Calculated properties

Ir$_{2}$CoGe$_{4}$(110) slab (space group C2/m), 9.8 Å thick; GGA-PBEsol; WF 4.7 eV